At the r²SCAN+rVV10 level, non-crystalline Se₅₂Sb₃₁As₁₂Te₅ (remark: a learned potential made the glass; this method failed its lab check; its conductivities tend to be low) shows a Allen-Feldman thermal conductivity (100 K) of 0.147 W/(m K), a Allen-Feldman thermal conductivity (150 K) of 0.156 W/(m K), a Allen-Feldman thermal conductivity (200 K) of 0.160 W/(m K), a Allen-Feldman thermal conductivity (250 K) of 0.162 W/(m K), a Allen-Feldman thermal conductivity (400 K) of 0.164 W/(m K) and a Allen-Feldman thermal conductivity (500 K) of 0.164 W/(m K).
At the r²SCAN with HSE06's shift level, amorphous Ge41Sb27S32 (remark: a learned potential made the glass) shows a refractive index at 1550 nm of 4.562.
According to r²SCAN+rVV10, non-crystalline Si₀.₅C₀.₅ (2.513 g/cm3) (remark: a learned potential made the glass) has a Young's modulus of 218.771 GPa, a mean bond length of 1.946 Å, a formation energy of 0.271 eV/atom and a pressure of -13.486 GPa.
At the r²SCAN+rVV10 level, non-crystalline Se₅₃Sb₃₃Ge₁₄ (remark: a learned potential made the glass) shows a harmonic heat capacity (500 K) of 0.266 J/(g K) and a harmonic heat capacity (600 K) of 0.268 J/(g K).
At the r²SCAN+rVV10 level, non-crystalline La₂O₃-ZrO₂ (molar ratio 65.3:34.7) (remark: a learned potential made the glass) shows a Cahill-Pohl minimum thermal conductivity at 300 K of 0.72 W/(m K), a Cahill-Pohl minimum thermal conductivity at high temperature of 0.78 W/(m K), a longitudinal speed of sound of 4.53 km/s and a transverse speed of sound of 2.28 km/s.
According to r²SCAN+rVV10, non-crystalline ZrO₂-Ta₂O₅-GeO₂ (molar ratio 67.8:13:19.2) (remark: a learned potential made the glass) has an electronic dielectric constant of 4.32 and a static dielectric constant of 19.8.
According to r²SCAN+rVV10, non-crystalline HfO₂-Al₂O₃ (molar ratio 79.5:20.5) (remark: a learned potential made the glass) has a Cahill-Pohl minimum thermal conductivity at 300 K of 1.0 W/(m K), a Cahill-Pohl minimum thermal conductivity at high temperature of 1.1 W/(m K), a longitudinal speed of sound of 5.12 km/s and a transverse speed of sound of 2.78 km/s.
According to r²SCAN+rVV10, amorphous In66Sn20Mg14 oxide (remark: a learned potential made the glass) has a harmonic heat capacity (500 K) of 0.449 J/(g K) and a harmonic heat capacity (600 K) of 0.462 J/(g K).